DFT results

With HSE06, we obtain for P-4m2 Si3Ge(112) [diamond structure (110)] on I-42d ZnSnP2(110), fit 3 (remark: not checked against measurements) a valence band discontinuity ΔE_v (positive if higher in the film) of 0.32 eV and a conduction band discontinuity ΔE_c (positive if higher in the film) of -0.56 eV.

Calculations on a-Al0.5Hf0.5O1.5N0.17 deposited on 4H-SiC with dielectric-dependent PBE0 (remark: a learned potential made the glass) yield a calculated electronic band gap of the insulating layer of 5.746 eV.

With r2SCAN, we obtain for crystalline HfSc on top of a-HfSiO4, with 7 O/nm² at the interface (remark: a learned potential made the glass) a metal work function after separation from the dielectric of 3.306 eV and a work of separation with slabs frozen at the interface geometry of 2.070 J/m².

With r2SCAN+rVV10, we obtain for copper (111) deposited on LaAsTe (101) a minimum interfacial distance of 2.57 Å and an interfacial dipole of 1.13 eV.